Calculated properties

With r2SCAN+U, we obtain for pyrochlore Lu2Mn2O7 a G of 126 GPa and a modulus of elasticity of 317 GPa.
Calculations on Zr8SbSi7O32 in I-4 with PBE0 yield a crystal density of 5.37 g/cc and a signed distance to the hull of all other phases (positive above) of 127 meV/atom.
With RPBE, we obtain for the (101) surface of CeAsO in I4/mmm an adsorption energy of atomic nitrogen at the GGA-RPBE level of 0.94 eV.
With r2SCAN, we obtain for N5OTi5Zr in Cm (spin polarization neglected) an enthalpy of formation of -2.0 eV/atom.
With the study of a defect (r2SCAN+rVV10, against HSE06's band edges), we obtain for a lithium-on-germanium substitution in GeSc2Te4 in C2/m a defect formation energy E_f (E_F at midgap, most favorable chemical potentials) of -0.55 eV and a defect formation energy E_f (most stable site, E_F at mid-gap, growth conditions favoring the defect) of -0.55 eV.
With r2SCAN+D4, we obtain for Hf3Se5 in P31m a volume per atom of 28 Å^3/atom.
With derived from HSE06, and from the study of self-trapping (r2SCAN, with the carrier's self-interaction removed), with any spin-orbit correction, we obtain for magnesium hafnate in R3c a calculated bandgap with any SOC correction, minus the depth of the electron polaron level of 5.56 eV.
Calculations on InPt2Y in P63/mmc with r2SCAN yield an average energy of a set of vacancies of 1.58 eV.